At the r²SCAN+rVV10//PBE0-D3(BJ) level, the gas-phase reaction Al(CH3CH(CH2)CH3)2(CH2CHCH2) → Al(CH3CH(CH2)CH3)(CH2CHCH2) + CH3CH(CH2)CH3 (remark: not checked against measurements) shows a reaction enthalpy at 298 K of 278.9 kJ/mol.
At the r²SCAN with HSE06 band edges level, a substitutional Na impurity at the Mg site (Na(Mg)) in MgAl2O4 spinel [#227] (growth conditions chosen to minimise the dopant's formation energy, chemical potentials of -2.44 eV (Na) and -5.14 eV (Mg) referenced to the elements) (remark: not checked against measurements) shows a formation energy with Fermi level at valence band top (charge -1) of 4.20 eV and a formation energy with Fermi level in mid gap of 0.61 eV.
According to PBE0-D3(BJ), the gas-phase reaction WI → W + I has a W-I distance to the leaving ligand in the reactant of 2.604 Å, a total Wiberg-Mayer bond order to the leaving ligand of 1.07, a relaxed force constant of the bond that breaks of 179 N/m, a Bader charge on the leaving ligand in the reactant of -0.46 e and an electronic dissociation energy to unrelaxed fragments of 301 kJ/mol.
At the HSE06 on r²SCAN geometries level, a Zn atom (bonded to 4 O; 3.44 Å from the defect) at an O vacancy (charge +2; the missing O was bonded to 1 In, 1 Ga and 1 Zn; nearest metals Zn at 2.1 Å, Ga at 2.7 Å, In at 2.9 Å, Zn at 3.4 Å and Ga at 3.5 Å) in amorphous InGaZnO_x (In/Ga/Zn molar ratio 1/2/1) (remark: such values missed their lab check; a learned potential made the glass; includes a lasting rearrangement of the glass) shows a quadrupole coupling C_Q of ⁶⁷Zn of 17.8 MHz.